Calculated properties

## first intermediate in the aqueous cleavage of the Si-N bond of Si(SiH3)(NH2)2-NHSiH3 (a cluster model of silicon-rich nitride) by water, 3 further explicit waters, in pure water, associative path; at this point: adduct
ωB97M-V/SMD//B3LYP-D4 results
Si-N Wiberg bond order (bond to the leaving group): 0.76
intrinsic atomic orbital charge on the central Si: 1.39 e
intrinsic atomic orbital charge on the leaving N: -1.17 e
Si-O Wiberg bond order (new bond): 0.55

## amorphous InGaZnO4 of low density (4.75 g/cm³), Zn atom (bonded to 4 O; 2.98 Å from the defect) at interstitial H (charge -1; as a hydroxyl; nearest metals Ga at 2.3 Å, In at 2.6 Å, Zn at 3.0 Å, Ga at 3.1 Å and In at 3.1 Å)
LAK on r²SCAN geometries results
remark: such values missed their lab check; a learned potential made the glass; metals trap two of the electrons, and in HSE06 such forms are almost never as stable as charge +1
quadrupole coupling C_Q of ⁶⁷Zn: -17.2 MHz

## glassy Si₂N₂O, reaction Si-O + H2O → Si-OH + H-O of one molecule with one Si-O bond, a single typical 1.61 Å bond between the attacked Si (bound to 3 O, 1 N) and the leaving O (bound to 2 Si, bond angle 122°)
PBE0-D3(BJ) on r²SCAN+rVV10 geometries results
remark: a learned potential made the glass
computed gap of the cell at Γ (before the molecule comes): 5.91 eV
computed gap of the cell at Γ (with the molecule beside it, before it reacts): 6.00 eV

## OH/H-terminated Si(100)-(2×1) (one of each per dimer, all OH on the same side of the dimer row), band of the Si-H stretch of SiH bonded to three Si (one mode per cell) at the reacting site before the step O-H* + HfCl4 → O-HfCl3* + HCl, lateral cell size 1.2 nm²
r²SCAN+rVV10 results
remark: not checked against measurements; this method's intensities are noisy on Si and Ge, and weak ones by twofold or more
infrared intensity (per cell, field normal to the surface): 20 km/mol

## aluminum vacancy on the aluminum/copper-terminated (001) face of CuAl in the C2/m structure, ideal surface cut, minimum-energy termination, setting with β = 125°
r2SCAN results
remark: not checked against measurements; its lowest form is Cu vacancy plus Cu on Al's site; a lower path may exist; an unusually large prefactor, for which the harmonic approximation is untested
Vineyard attempt frequency (across [0-10]): 2400 THz

## the gas-phase dissociative electron attachment e⁻ + SnH3(CF3) → SnH3 + CF3⁻
CCSD(T)//ωB97X-D3(BJ) results
remark: not checked against measurements
thermochemical threshold energy at 0 K: 1.12 eV

## monoclinic HfO2 (space group P21/c), C on O's site next to Sc on Hf's site, charge +2, at a 3-fold site of O, C1 symmetry, local vibrational mode: the 2nd highest of 2, mainly a stretch of O-C
RPBE at r²SCAN's lattice results
remark: its lab check passed, but had no case like this; may lie within the host's longitudinal optical band
harmonic wavenumber: 858 cm-1

## the gas-phase dissociative electron attachment e⁻ + AlMeI → AlI + CH3⁻
PBE0-D3(BJ)//ωB97X-D3(BJ) results
remark: not checked against measurements
thermochemical threshold energy at 0 K: 1.70 eV